According to DFT (PBEsol), NbGaZnMgO$_{6}$ (space group R3) has a volume of 10.4 Å³/atom.

At the r2SCAN+rVV10 level, Ag3RhHfO5 (space group Pc) shows a volume of 13.8 Å³/atom.

According to r2SCAN meta-GGA, vanadium nickel silicide (VNi$_{6}$Si) (space group P4/mmm) has a volume of 10.6 Å³/atom.

According to r2SCAN meta-GGA, the Cu-Ni-In compound Cu$_{2}$NiIn (space group C2/m) (NM calculation) has a volume of 14.1 Å³/atom.

According to r2SCAN+U, Sr2LaCoO5 (space group C2) has a volume of 13.9 Å³/atom.

According to r2SCAN+U, titanium rhenium oxide (Ti$_{5}$ReO$_{12}$) (space group P2/c) has a volume of 11.7 Å³/atom.

At the r2SCAN meta-GGA level, tantalum boride (Ta$_{4}$B$_{3}$) (space group Pmmm) shows a volume of 12.2 Å³/atom.

According to DFT (PBEsol), the Sc-Co-Be compound ScCo$_{2}$Be$_{2}$ (space group I4/mmm) has a volume of 11.6 Å³/atom.

According to r2SCAN meta-GGA, Al5O3F9 (space group R-3c) has a volume of 9.8 Å³/atom.

According to r2SCAN+rVV10, lanthanum scandium niobium sulfide (LaSc$_{2}$NbS$_{6}$) (space group Cmcm) (NM calculation) has a volume of 22.9 Å³/atom.

According to r2SCAN+rVV10, Al2RhSe5 (space group Pmn21) has a volume of 22.7 Å³/atom.

At the r2SCAN meta-GGA level, barium platinum oxide (BaPt$_{2}$O$_{5}$) (space group P$\bar{1}$) shows a volume of 15.4 Å³/atom.